Computed values

compound  space group  method  theoretical TASK lowest direct band gap minus fundamental band gap [eV]
GaAlSi₄As₂  P6₃mc, No. 186  TASK  0.68
Sr2AgSc2Ge2VO12  I41/acd  TASK  0.00